DFT results

| crystal | space group | functional | remark | average on-site plus induced spin moment μ_s per Fe [Bohr magnetons] |
|---|---|---|---|---|
| BaFeIrP₂ | I4̄m2 | DFT-r2SCAN | With all its spins parallel, the crystal lies 26 meV per spin above this order in r2SCAN, which is far less than in the model. So its spins don't follow the model, and none of these values can be relied on | 2.01 |